Formula & Symmetry & experiment & Functional & Remark & Bulk modulus [GPa] \\
\hline
monoclinic MnCaCl₄ & P2/m, #10 & - & rev-vdW-DF2 & - & 20 \\
orthorhombic Ga₂Pd₃Ni₃ & Pmmm, #47 & - & MACE-MPA-0 (machine-learned potential) & - & 156 \\
V5W4 & P-3m1 & - & PET-OMat-S (machine-learned potential) & - & 226 \\
V6Cr5Ga & Immm & - & DFT (PBEsol) & - & 226 \\
hexagonal Al₃AuRh₂Hf₃ & P6̄2m, #189 & - & SevenNet-0 (machine-learned potential) & doubtful: it relaxed to a cell whose proportions differ from the given one's by over 8% & 155 \\
triclinic AlInZnSeTe₃ & P1, #1 & - & MACE-MPA-0 (machine-learned potential) & - & 33 \\
trigonal Pd₂ScBaSb₂ & P3̄m1, #164 & - & MACE-MPA-0 (machine-learned potential) & - & 58 \\
CdMg5Te6 & P3m1 & - & r2SCAN meta-GGA & - & 38 \\
cubic CuTlF₃ & Pm3̄m, #221 & - & MACE-MPA-0 (machine-learned potential) & - & 67 \\
cubic Pt (platinum) & Fm3̄m, #225 & bulk modulus = 277 GPa (fcc) & r2SCAN meta-GGA & - & 273 \\
rhombohedral ordered Cs₀.₅Rb₀.₅BrCl₂ & R3̄m, #166 & - & DFT (PBEsol) & - & 13 \\
tetragonal Au₂NiMg₃ & P4/mmm, #123 & - & DFT (PBEsol) & - & 95 \\
triclinic ZnAg₂Br₂I₂ & P1, #1 & - & PET-OMat-S (machine-learned potential) & - & 13 \\
cubic In₃ZnAu₂ & Pn3̄m, #224 & - & HSE12s & - & 75 \\
HgMgSeTe & Pmn21 & - & PET-OMat-S (machine-learned potential) & - & 37 \\
tetragonal GaCuPdPt & P4mm, #99 & - & PET-OMAD-S (machine-learned potential) & - & 174 \\
half-Heusler RhUSb & - & - & MACE-MPA-0 (machine-learned potential) & - & 130 \\
Au7Ag2 & P-31m & - & SevenNet-l3i5 (machine-learned potential) & - & 124 \\
cubic SnSr₆O₈ & Fm3̄m, #225 & - & r2SCAN meta-GGA & - & 93 \\
orthorhombic Ga₅Fe₂Ba & Immm, #71 & - & SevenNet-0 (machine-learned potential) & - & 32 \\
cubic ZrSi₃ & Pm3̄m, #221 & - & r2SCAN meta-GGA & - & 116 \\
tetragonal MnRu & P4/mmm, #123 & - & DFT (PBEsol) & - & 263 \\
cubic BaKSb & F4̄3m, #216 & - & DFT-LDA & - & 23 \\
RuCo4Ir3 & Pmmm & - & MACE-MPA-0 (machine-learned potential) & - & 279 \\